Computed values

PtGe4(100) surface [P4/nbm], thickness t = 12.0 Å; DFT-PBEsol; surface energy 0.99 J/m²
HfZrO4 [P21/m], (010) surface, 3.6 Å film; DFT-PBE; surface energy 0.80 J/m²